DFT results

With DFT (PBE), we obtain for Al2 F9 Fe1 Rb1 in Cmmm, No. 65 a magnetic moment of 0.00 μB per atom. With r2SCAN+rVV10, we obtain for S1 Se3 Sn1 Tl4 in Cc, No. 9 a volume of 29.9 Å³ per atom. With r2SCAN meta-GGA, we obtain for NaCaGaH6 in Pc (no spin) a density of 2.26 g/cm³ and a cohesive energy of 2.46 eV/atom. Calculations on F1 K3 Mn2 P2 in R-3m, No. 166 with r2SCAN meta-GGA yield a largest atomic moment of 3.99 μB, a magnetisation of 0.00 T and a lead of parallel spins over the best other order of -120 meV per magnetic atom. Calculations on Rb3SeS2 in P31m with r2SCAN+rVV10 yield a magnetic moment of 0.00 μB per atom. With r2SCAN+rVV10, we obtain for I6 Mg1 Tl4 in Im-3m, No. 229 a volume of 43.0 Å³ per atom. Calculations on As2 K2 Pt1 Se6 in P-3, No. 147 with DD-r2SCANH with spin-orbit coupling yield a calculated band gap of 1.42 eV. With r2SCAN meta-GGA, we obtain for Ba1 Br3 Li1 in P2_1/m, No. 11 a magnetic moment of 0.00 μB per atom. With r2SCAN meta-GGA, we obtain for Ru2 S4 Si1 in Fd-3m, No. 227 a bulk modulus of 120 GPa. Calculations on ZrMoBr2Cl6 in P2 with r2SCAN+U+rVV10 yield a volume of 27.8 Å³ per atom. With DFT (PBE), we obtain for potassium nitrate (KNO3) in I4cm, No. 108 a magnetic moment of 0.00 μB per atom. Calculations on Mn2CoPd4 in P2/m with r2SCAN meta-GGA yield a density of 9.83 g/cm³, an energy above competing phases of 82 meV/atom, a cohesive energy of 4.25 eV/atom and a states at Fermi level of 0.45 per eV per atom. Calculations on B15 Ta2 Zr2 in P-6m2, No. 187 with r2SCAN meta-GGA yield a formation energy of -0.42 eV per atom. Calculations on NaNiO2 in P21/c with r2SCAN+U yield a spin polarisation of a current along its best direction of 0.0 %, a largest altermagnetic splitting of 0.00 eV, a mean altermagnetic splitting of 0.000 eV and a lead of the best altermagnetic order over the best other of -2.7 meV per magnetic atom. Calculations on Au3 Ba1 K1 Sb2 in R-3m, No. 166 with HSE06 hybrid DFT yield a calculated band gap of 0.10 eV. Calculations on Ac3 Sb1 Te3 in R3c, No. 161 with HSE06 hybrid DFT yield a calculated band gap of 1.28 eV.